Simulation summary

With r2SCAN+rVV10, we obtain for FrBaNbS<sub>4</sub> [P2<sub>1</sub>/m, monoclinic] an electron mass (along b) of 2.0 m_e, an electron mass (at 6° from a) of 3.1 m_e and an electron mass (at 6° from the normal to the ab plane) of 5.0 m_e. Calculations on Ho<sub>2</sub>HgO<sub>4</sub> [C2/m, monoclinic] with r2SCAN meta-GGA yield an electron mass (at 15° from a) of 0.76 m_e, an electron mass (along b) of 1.2 m_e and an electron mass (at 15° from the normal to the ab plane) of 3.4 m_e. With r2SCAN+rVV10, we obtain for TlIn2Br3 [P21/m] an electron mass (at 2° from c) of 0.30 m_e, an electron mass (along b) of 0.32 m_e and an electron mass (at 2° from the normal to the bc plane) of 0.39 m_e. With r2SCAN+rVV10, we obtain for NaFeCl<sub>14</sub> [P1, triclinic] an electron mass (along [1−1−1]) of 4.6 m_e. Calculations on BSe [Fmm2] with r2SCAN+rVV10 yield an electron mass (along a) of 0.27 m_e, an electron mass (along c) of 0.37 m_e and an electron mass (along b) of 0.67 m_e. Calculations on MnSn3(PO4)4 [Pm] with r2SCAN+U yield an electron mass (along b) of 0.49 m_e, an electron mass (at 25° from the normal to the bc plane) of 1.6 m_e and an electron mass (along [101]) of 1.9 m_e. Calculations on MgAl2SiN4 [I-42m] with r2SCAN meta-GGA yield an electron mass (in the ab plane) of 0.38 m_e and an electron mass (along c) of 0.45 m_e. With r2SCAN+U+rVV10, we obtain for LiTlMoCl<sub>6</sub> [C2, monoclinic] an electron mass (at 8° from [101]) of 0.86 m_e, an electron mass (at 10° from [10−1]) of 5.3 m_e and an electron mass (along b) of 15 m_e. Calculations on SrFeOSe [Pnma, orthorhombic] with r2SCAN meta-GGA yield an electron mass (along a) of 1.4 m_e, an electron mass (along b) of 3.5 m_e and an electron mass (along c) of 6.5 m_e. Calculations on In2ZrBr6 [P4/mnc] with r2SCAN+rVV10 yield an electron mass (in the ab plane) of 2.0 m_e and an electron mass (along c) of 1.1 m_e. With r2SCAN+rVV10, we obtain for NaInTe<sub>2</sub> [I4/mcm, tetragonal] an electron mass (in the ab plane) of 0.27 m_e and an electron mass (along c) of 0.23 m_e. With r2SCAN+U, we obtain for BiNiO<sub>4</sub> [I4<sub>1</sub>md, tetragonal] an electron mass (in the ab plane) of 0.52 m_e and an electron mass (along c) of 0.47 m_e. With r2SCAN+rVV10, we obtain for CaErAgTe<sub>3</sub> [P2<sub>1</sub>/m, monoclinic] an electron mass (at 5° from a) of 0.22 m_e, an electron mass (along b) of 0.30 m_e and an electron mass (at 5° from the normal to the ab plane) of 1.6 m_e. Calculations on Ba<sub>2</sub>MoO<sub>3</sub>F<sub>4</sub> [Cc, monoclinic] with r2SCAN meta-GGA yield an electron mass (along c) of 0.92 m_e, an electron mass (along b) of 25 m_e and an electron mass (normal to the bc plane) of 26 m_e. With r2SCAN+rVV10, we obtain for PrICl<sub>2</sub> [P2<sub>1</sub>/m, monoclinic] an electron mass (along b) of 0.81 m_e, an electron mass (at 20° from c) of 1.1 m_e and an electron mass (at 20° from the normal to the bc plane) of 1.7 m_e. With r2SCAN+rVV10, we obtain for C<sub>11</sub>H<sub>13</sub>N<sub>2</sub>O<sub>5</sub>PZn [P2<sub>1</sub>, monoclinic] an electron mass (along b) of 2.6 m_e and an electron mass (along a) of 5.8 m_e. With r2SCAN meta-GGA, we obtain for K<sub>7</sub>SrBi<sub>2</sub>B<sub>15</sub>O<sub>30</sub> [R32, rhombohedral] an electron mass (in the ab plane) of 0.89 m_e and an electron mass (along c) of 0.84 m_e. With r2SCAN meta-GGA, we obtain for FrKHfO3 [Cmcm] an electron mass (along b) of 0.35 m_e, an electron mass (along a) of 0.42 m_e and an electron mass (along c) of 0.44 m_e. With r2SCAN meta-GGA, we obtain for AgInW2O8 [C2/c] an electron mass (at 21° from the normal to the ab plane) of 1.2 m_e, an electron mass (at 6° from [10−1]) of 2.3 m_e and an electron mass (along b) of 2.4 m_e. Calculations on SrGdCuTe<sub>3</sub> [Cmcm, orthorhombic] with r2SCAN+rVV10 yield an electron mass (along a) of 0.27 m_e, an electron mass (along b) of 1.0 m_e and an electron mass (along c) of 2.2 m_e. Calculations on C<sub>4</sub>H<sub>2</sub>ClF<sub>6</sub>N<sub>3</sub>O [P-1, triclinic] with r2SCAN+rVV10 yield an electron mass (at 21° from [1−11]) of 2.8 m_e and an electron mass (at 30° from [11−1]) of 4.5 m_e. With r2SCAN+rVV10, we obtain for RbGaGeSe<sub>3</sub> [Cmcm, orthorhombic] an electron mass (along c) of 0.079 m_e, an electron mass (along a) of 0.34 m_e and an electron mass (along b) of 12 m_e. With r2SCAN meta-GGA, we obtain for Mg2Ti3O8 [P63mc] an electron mass (in the ab plane) of 1.9 m_e. Calculations on CsAgScCl<sub>5</sub> [C2/c, monoclinic] with r2SCAN+rVV10 yield an electron mass (at 3° from the normal to the ab plane) of 0.86 m_e, an electron mass (at 3° from a) of 2.4 m_e and an electron mass (along b) of 2.8 m_e.